An O atom (in CH3O; bonded to C, and to W of the surface) of reacted Si(nPr)(OMe)3 (split into C5H13O2Si (on W) and CH3O (on W)) on bare W(110) slab (coverage 0.67 per nm²) was studied in RPBE ΔSCF on r2SCAN+rVV10 geometries (remark: its lab check passed, but had no case like this; other products may be lower), where its core-level O 1s binding energy (from the Fermi level, calibrated to one measured line) equals 531.05 eV. Within PBE0-D3(BJ)//ωB97X-D3(BJ), the gas-phase dissociative ionization e⁻ + S(OiPr)2 → S(OiPr) + OiPr⁺ (rearranged) + 2 e⁻ (remark: not checked against measurements) is found to have a thermochemical threshold energy at 0 K of 8.28 eV. gaseous TaPhF4 (name: tetrafluoro(phenyl)tantalum) was studied in G0W0@ωB97X-D3(BJ)//ωB97X-D3(BJ) (remark: not checked against measurements), where its binding energy of occupied level 19 (counted from the highest, with levels of like energy grouped) equals 17.4 eV, its binding energy of occupied level 20 (counted from the highest, with levels of like energy grouped) equals 17.7 eV, its binding energy of occupied level 21 (counted from the highest, with levels of like energy grouped) equals 20.0 eV, its binding energy of occupied level 22 (counted from the highest, with levels of like energy grouped) equals 24.0 eV, its binding energy of occupied level 23 (counted from the highest, with levels of like energy grouped) equals 26.8 eV and its binding energy of occupied level 24 (counted from the highest, with levels of like energy grouped) equals 35.9 eV. Al(C2H5)3* → Al(C2H5)2* + C2H5* on the (111) face of Al3Sc, Al/Sc-terminated, with 3.4 N(CH3)2 nm⁻² preadsorbed (1.16 nm² cell) was studied in r2SCAN+rVV10//rev-vdW-DF2 (remark: the same calculation in rev-vdW-DF2 missed its lab check on clean surfaces' barriers; the layer rearranges into a higher form than its reference, and a lower one may exist; any barrier to entering the layer is left out), where its energy of the transition state relative to the gas-phase reactant equals 0.07 eV. a 5-atom Bi cluster on Rh(111) (unreacted with the surface) was studied in RPBE (remark: the same calculation in r2SCAN+rVV10 missed its lab check; a larger cell may hold a lower, longer shape), where its energy of the heaped or upright form less the flat-lying form equals 2.55 eV. Within r2SCAN+rVV10//rev-vdW-DF2, Cl abstraction from adsorbed SiCl3N(C(CH3)(NCH(CH3)2))(CH(CH3)2) to give adsorbed SiCl2N(C(CH3)(NCH(CH3)2))(CH(CH3)2) and adsorbed Cl on the Ni/Si-terminated NiSi(010) surface (axes b < a < c) (remark: the same calculation in rev-vdW-DF2 missed its lab check; a lower, chelated state may have been missed) is found to have an activation barrier from the adsorbed reactant of 0.61 eV. amorphous indium zinc oxide (1:3 In:Zn) with one O replaced by Cl (at an O site originally bonded to In at 2.08 Å, In at 2.11 Å, Zn at 2.15 Å, In at 2.35 Å) was studied in HSE06 (remark: a learned potential made the glass; not checked against measurements; one site in one model; includes a lasting rearrangement of the glass), where its reaction energy of filling the O vacancy (negative if favourable) (from ½Cl2, charge 0 when empty and +1 when filled, Fermi level at the conduction band minimum) equals -1.26 eV and its reaction energy of filling the O vacancy (negative if favourable) (from ½Cl2, charge +2 when empty and +1 when filled, Fermi level at the conduction band minimum) equals -0.76 eV. Within r2SCAN, a H–B defect pair (H_i–B_Be) in wurtzite beryllia [No. 186] (charge 0) (remark: such values missed their lab check) is found to have an initial-state O 1s binding-energy shift from the perfect crystal (one atom 1.6 Å from the defect's centre) of 0.96 eV, an initial-state O 1s binding-energy shift from the perfect crystal (mean over 2 atoms 1.7 Å from the defect's centre) of 0.86 eV, an initial-state O 1s binding-energy shift from the perfect crystal (one atom 2.3 Å from the defect's centre, the lower in value of 2 sorts there) of -0.09 eV, an initial-state O 1s binding-energy shift from the perfect crystal (mean over 2 atoms 2.3 Å from the defect's centre, the higher in value of 2 sorts there) of 0.06 eV and an initial-state O 1s binding-energy shift from the perfect crystal (one atom 3.0 Å from the defect's centre) of -1.36 eV. Interstitial Rh in β-Si3N4 [P63/m] (charge -2, spin 1/2, about C3h symmetry, nucleus: Si with 4 N at 1.77 to 1.85 Å and 1 Rh at 2.47 Å, 2.47 Å from the atom with the most spin, mean of 3 alike) was studied in HSE06 (remark: this charge is never the stable one; the isotropic part lacks core polarization), where its isotropic ²⁹Si hyperfine coupling a equals -36.2 MHz and its axial ²⁹Si hyperfine coupling b (A∥ = a + 2b) equals -7.02 MHz. Within r2SCAN+rVV10//rev-vdW-DF2, the reaction Ru(acac)3* → Ru(CH3C(O)CC(CH3)O)(acac)2* + H* on Al-terminated RuAl(100) precovered with 22.3 Ru per nm² (1.61 nm² cell, acac: acetylacetonate) (remark: the same calculation in rev-vdW-DF2 missed its lab check on clean surfaces' barriers; may include the slab's own magnetism; the search may have missed a lower arrangement of the layer) is found to have an activation barrier from the adsorbed reactant of 1.25 eV and an energy of the transition state relative to the gas-phase reactant of -6.33 eV. Within r2SCAN, Cl diffusion along the coincidence interface of Mo(110) with bcc Ta(110) (matched at 9:8 surface cells, rotated by 19.5°, Ta strained by 1.1% and 1.1%) (remark: this method missed its lab check; an idealized interface; metastable, as the host can rebuild around the defect; an atom of the conductor has entered the other material) is found to have a migration barrier of the pair of substitutional Cl and a vacancy on Mo sites (along [-111]) of 5.26 eV and a migration barrier of the pair of substitutional Cl and a vacancy on Mo sites (along [1-12]) of 5.26 eV. an O vacancy near the interface of orthorhombic HfO2(100) on amorphous SiO2 (5.9 Å into the amorphous SiO2 from interface 2, at a site bonded to 2 Si) was studied in r2SCAN (remark: one site in one model; the same calculation in HSE06 missed its lab check), where its effective correlation energy U (charge +1) equals -1.45 eV. Within harmonic transition-state theory on r2SCAN+rVV10//rev-vdW-DF2, the reaction Mo(CH2CHCH2)Cp(CO)2* → Mo(CH2CHCH2)(CO)2* + (Cp)* on Mo(110) precovered with 4.6 O per nm² (1.75 nm² cell) (remark: the same calculation in rev-vdW-DF2 missed its lab check on clean surfaces' barriers; the barrier may be too high, as the path starts above the reactants' lowest state; DFT didn't follow the whole path; may be too fast, as any rise to the separated fragments isn't counted) is found to have a log10 of the forward rate constant in s⁻¹ (200 °C) of -11.1, a log10 of the forward rate constant in s⁻¹ (300 °C) of -6.7 and a log10 of the forward rate constant in s⁻¹ (400 °C) of -3.7. The band of the antisymmetric N-H stretch of NH2 bonded to Ge (one mode per cell) at the reacting site after the step NH3(g) → NH2* + H* (at neighbouring atoms of two dimers in one row (bare Ge and bare Ge)) on clean 2×1-reconstructed Si(001) surface (2.4 nm² cell) was studied in PBEsol (remark: the product may have lower forms), where its harmonic wavenumber equals 3475 cm-1. B diffusion along the coincidence interface of Mo(110) with Si-terminated 3C-SiC(111) (matched at 6:5 surface cells, rotated by 19.5°, SiC strained by 2.3% and 0.2%) was studied in RPBE (remark: the same calculation in r2SCAN missed its lab check; an idealized interface; some host atoms leave their sites in the lowest form), where its energy of the interstitial B above the most stable state of B there equals 0.00 eV. the F_O defect in melt-quenched amorphous InGaZnO4 (quench rate: 270 K/ps) (mean over 3 sites with 2 In + 1 Ga around the replaced O) was studied in HSE06 (remark: a learned potential made the glass; not checked against measurements; some of its traps are shallow in r2SCAN, and may ionise in a larger cell), where its transition level below conduction band (+1/-1) equals -0.57 eV.